An N atom (in C12H29N3Ta; bonded to 2 C and Ta; one of 2 alike) of the adsorbed product of the step O-H* + Ta(NtBu)(NEt2)3 → O-Ta(NtBu)(NEt2)2* + HNEt2 on hydroxylated α-Al2O3(0001) slab carrying 15.3 bridging OH groups per square nanometer of surface (adsorption density 0.73 nm⁻²) was studied in r2SCAN ΔSCF on r2SCAN+rVV10 geometries (remark: its lab check passed, but had no case like this; the product may have lower forms), where its N 1s binding energy (referenced to the vacuum level of the adsorbate-free surface, calibrated to one measured line) equals 401.39 eV.

Within HSE06 ΔSCF on r2SCAN+rVV10 geometries, a surface N atom (bonded to 2 H and Si, and to Si of the adsorbate; donating an H bond to N; 0.1 Å below the adsorbate-free surface's top heavy atom) beside intact adsorbed Si2Cl6 on (NH2 + H)/Si(100)-(2×1) (one pair per dimer, all NH2 on one side of the row) (adsorption density 0.85 nm⁻²) (remark: its lab check passed, but had no case like this) is found to have a N 1s binding energy (referenced to the vacuum level of the adsorbate-free surface, calibrated to one measured line) of 403.85 eV.

An N atom (in C6H18N3Zr; bonded to 2 C and Zr, and to Zn of the surface; one of 2 alike) of the adsorbed product of the step Zr(NMe2)4 → Zr(NMe2)3* + NMe2* on bare (10-10) facet of hexagonal wurtzite ZnO (adsorption density 0.75 nm⁻²) was studied in HSE06 ΔSCF on r2SCAN+rVV10 geometries (remark: its lab check passed, but had no case like this; the product may have lower forms), where its N 1s binding energy (referenced to the vacuum level of the adsorbate-free surface, calibrated to one measured line) equals 403.83 eV.

An added N atom (bonded to 2 Hf at 2.01 to 2.08 Å and 2 Zr at 2.07 to 2.40 Å; 4.0 Å into the orthorhombic Hf0.5Zr0.5O2 from the electrode's outer plane that the polarization points towards) at N on O's site (4.0 Å into the orthorhombic Hf0.5Zr0.5O2 from the electrode's outer plane that the polarization points towards) in a stack of TiN(111)/Hf0.5Zr0.5O2 (orthorhombic)/TiN(111) + 5.6 O/nm² was studied in PBEsol ΔSCF on r2SCAN geometries (remark: atoms' shifts narrowly missed their lab check; one small model of the interface; the oxide has a head-to-head domain wall), where its N 1s core-electron binding energy (CEBE) from the Fermi level, with one-line calibration to experiment equals 396.89 eV, its N 1s binding energy shift with respect to the average peak position within the electrode without the defect equals -0.35 eV, its initial-state component of the N 1s binding-energy shift, referenced to the average peak position inside the electrode in the defect-free structure equals -0.91 eV and its N 1s BE shift due to core-hole screening, relative to the mean line inside the electrode with the defect absent equals 0.56 eV.

Within LAK ΔSCF on r2SCAN geometries, an N atom (bonded to 6 Ti at 2.09 to 2.24 Å; 2.9 Å from the defect's centre; 4.4 Å into the electrode from the electrode's other outer plane) at O on N's site (4.4 Å into the electrode from the electrode's outer plane) in a stack of monoclinic HfO2(010) between TiN(001) electrodes with 7.5 more O per nm² (remark: atoms' shifts narrowly missed their lab check; one small model of the interface) is found to have a N 1s core-electron binding energy (CEBE) from the Fermi level, with one-line calibration to experiment of 396.87 eV and a N 1s binding energy shift with respect to the average peak position within the electrode without the defect of -0.13 eV.

An N atom (in C2H6N; bonded to 2 C, and to 2 Ti of the surface) of reacted SiMe2(NMe2)2 (split into C4H10NSi (on Ti), 2 × H (on Ti) and C2H6N (on Ti)) on pristine Ti(0001) (adsorption density 0.84 nm⁻²) was studied in r2SCAN ΔSCF on r2SCAN+rVV10 geometries (remark: its lab check passed, but had no case like this; other products may be lower), where its E_B(N 1s) (E_F = 0, calibrated to one experimental line) equals 398.58 eV.

Within HSE06 ΔSCF on r2SCAN+rVV10 geometries, an N atom (in C7H12HfNO; bonded to 2 C and Hf) of the adsorbed product of the step O-Hf(C5H5)(NMe2)2* + H2O → O-Hf(C5H5)(NMe2)(OH)* + HNMe2 (earlier: HfCp(NMe2)3 binds at O-H and loses NMe2 as HNMe2) on amorphous HfO2 with 6.7 OH per nm² (coverage 0.84 per nm²) (remark: its lab check passed, but had no case like this; one small patch, and a learned potential made the glass; the product may have lower forms) is found to have a N 1s binding energy (referenced to the vacuum level of the adsorbate-free surface, calibrated to one measured line) of 402.04 eV.

Within PBEsol ΔSCF on r2SCAN+rVV10 geometries, an N atom (in C4H13N2OV; bonded to 2 C and V; one of 2 alike) of the adsorbed product of the step O-V(NMe2)3* + H2O → O-V(NMe2)2(OH)* + HNMe2 (earlier: V(NMe2)4 binds at O-H and loses NMe2 as HNMe2) on α-cristobalite SiO2(101) surface with 4.9 single silanol groups per nm² (adsorption density 0.61 nm⁻²) (remark: its lab check passed, but had no case like this; the product may have lower forms) is found to have a N 1s binding energy (referenced to the vacuum level of the adsorbate-free surface, calibrated to one measured line) of 404.23 eV.